Calculated properties

crystal  case  functional  remark  E$_a$(from adsorbed state, 250 °C) in the Arrhenius rate law [eV]  log10 of the rate constant from the adsorbed state in s⁻¹ at 250 °C  base-10 logarithm of the reverse rate coefficient in s⁻¹ at 250 °C  log10 of the one-way (forward) rate per site in s⁻¹ at 250 °C, with no reverse reaction
W(110) (clean surface)  reaction Mo(CO)6 → Mo(CO)5* + CO* at a full inhibitor layer of trichloro(propyl)silane (bound by Si(nPr)Cl3 → SiC3H7* + 3 Cl*; 1.3 per nm²), 1.48 nm² cell, gas at 10 Pa  transition-state theory on rev-vdW-DF2//r²SCAN+rVV10  not checked against measurements; an unconfirmed saddle; the inhibitors move aside, over an unknown barrier; with estimated vibrations  0.42  9.0  7.5  4.2